First-principles data

| compound | symmetry | system | functional | remark | result |
|---|---|---|---|---|---|
| In7GaSe8 | - | nanosheet | DFT (LDA) | doubtful | ionisation energy 6.04 eV |
| Hf4PtS10 | C2/m | sheet, 2 layers | r2SCAN+rVV10 | - | CBM depth below vacuum 5.12 eV |